Simulation summary

SevenNet-l3i5 (machine-learned potential) gives K2Cd2SSe2 in C2/m a volume per atom of 31 A^3/atom.
r²SCAN predicts that germanium substituting for arsenic in a sheet of AsP (12.5% Ge) has an EA of 4.8 eV.
HSE predicts that an isolated sheet of Cu2MoCl6 (copper molybdenum chloride) has an ionisation energy of 6.8 eV.
HSE predicts that the (110) surface plane of PbBrI in Pnma (10.0 Å film) has an ionisation energy of 6.7 eV.
r²SCAN predicts that In4AsSb3 in I-42m has a G_H of 23.47 GPa, an E_Hill of 60.21 GPa, an elastic stiffness coefficient c11 of 67.20 GPa, an elastic stiffness coefficient c12 of 35.60 GPa, an elastic stiffness coefficient c13 of 35.74 GPa and an elastic stiffness coefficient c33 of 66.89 GPa.
GGA-PBEsol gives V2WSi2 (vanadium tungsten silicide) in P4/mbm a near-Fermi-level density of states (DOS, window half-width ≈ 0.4 eV) of 0.798 states/eV per atom.
r2SCAN+rVV10 predicts that a neutral P-on-Co antisite in BaCo2P2O8 in R-3 (52-atom cell, from the pure elements) (remark: doubtful: it includes the strain energy of another functional's geometry) has a ΔE_f of 1.5 eV.
BLYP predicts that niobium substituting for zirconium in intermetallic Zr2Ag3 in I4/mmm (1 in 10) has a near-Fermi-level density of states (DOS, window half-width ≈ 0.4 eV) of 0.576 states/eV per atom.
LDA gives Zn3Ru2OsF18 (zinc ruthenium osmium fluoride) in P3 a maximum local spin moment of 1.633 μB.
HSE gives Mg5S3TeSe in Imm2 (remark: doubtful) an electron effective mass of 0.31 m_0.
r²SCAN gives AgZnGaS3 (silver zinc gallium sulfide) in P1 a volume per atom of 21 A^3/atom.
r2SCAN+SOC predicts that phosphorus substituting for tellurium in Nb5Te4 (niobium telluride) in I4/m (1 in 12) has a near-Fermi-level density of states (DOS, window half-width ≈ 0.4 eV) of 0.566 states/eV per atom.
PET-MAD-S 1.6 (machine-learned potential) predicts that ZnPbF6 (zinc lead fluoride) in R-3 has an E_f of -2.3 eV atom⁻¹.
r2SCANh gives wolframite InTaO4 a computed widest gap in the density of states around E_F of 5.146 eV and a computed energy gap between occupied and unoccupied states of 5.146 eV.
r²SCAN gives a (0001) surface slab of intermetallic Ni2Sn3 (about 11 Å thick) a near-Fermi-level density of states (DOS, window half-width ≈ 0.2 eV) of 0.594 states/eV per atom.
r2SCAN+rVV10 gives the (110) surface plane of Rb3RhH6 (rubidium rhodium hydride) in Fm-3m (9.1 Å film) an ionisation energy of 3.8 eV.
GGA-PBEsol gives CuBiO3 in P21/c a volume per atom of 13 A^3/atom.
r²SCAN predicts that selenium substituting for bromine in a sheet of ScBr3 (scandium bromide) (16.7% Se) has an EA of 6.0 eV.
r²SCAN gives intermetallic TiMo5PtAl in Pmm2 a θ_D from elastic constants of 424.4 K.
GGA-PBEsol gives the (010) surface plane of AgCdInSe3 (silver cadmium indium selenide) in Cm (6.4 Å film) an ionisation energy of 5.4 eV.
r2SCAN+rVV10 predicts that the (100) surface plane of La2OSe2 in Cmc2_1 (6.2 Å film) has a γ_surf of 1.0 J/m2.
GGA-PBEsol gives the (110) surface of Mn5Fe2Ni3 in P4/mmm (8.1 Å film) (remark: doubtful) an average nearest-neighbour interatomic distance of 2.379 Å, a geometric slab thickness excluding atomic radii of 6.358 Å and a min. internuclear distance of 2.276 Å.
r²SCAN gives intermetallic W3Mo5 in P4mm a unit-cell parameter a of 4.466 Å and a cell length c of 6.314 Å.
optB88-vdW predicts that the (001) surface plane of CaIrInGa2Al in Pmma (14.2 Å film) has a near-Fermi-level density of states (DOS, window half-width ≈ 0.2 eV) of 0.411 states/eV per atom.
PBEsol+DMFT gives Co2C in Pnnm a largest long-lived d-shell local moment in the paramagnetic state of 0.209 μB, a largest instantaneous d-shell magnetic moment of 1.445 μB and a QP mass enhancement of 1.548.
PET-OMat-S (machine-learned potential) gives the (10-10) surface plane of intermetallic TiCo3 in P6_3/mmc (10.9 Å film) a γ_surf of 2.3 J/m2.
vdW-DF3-opt1 predicts that the (110) surface plane of MgCdTe2 (magnesium cadmium telluride) in Pmn2_1 (11.9 Å film) has an EA of 4.0 eV.
r2SCAN+rVV10 gives iridium substituting for cobalt in CoSi (cobalt silicide) in P2_1/c (1 in 16) a near-Fermi-level density of states (DOS, window half-width ≈ 0.4 eV) of 0.207 states/eV per atom.
PBEsol+U predicts that CoPtF6 (cobalt platinum fluoride) in P-31c has a computed widest gap in the density of states around E_F of 2.080 eV and a computed energy gap between occupied and unoccupied states of 2.080 eV.
r2SCAN+D3(BJ) predicts that the (001) surface plane of intermetallic VMo11 in Immm (19.8 Å film) has a near-Fermi-level density of states (DOS, window half-width ≈ 0.2 eV) of 0.644 states/eV per atom.
PET-OMat-S (machine-learned potential) predicts that Hf9Se2S16 in C2/m (middle pair) (remark: doubtful: it includes the strain energy of another functional's geometry) has a defect pairing energy (negative when pairing is favourable) of -0.006 eV.
HISS gives the (101) surface plane of intermetallic Mn2NiAl3 in P4/mmm (8.0 Å film) (remark: doubtful: it includes the strain energy of another functional's geometry) a γ_surf of 1.5 J/m2.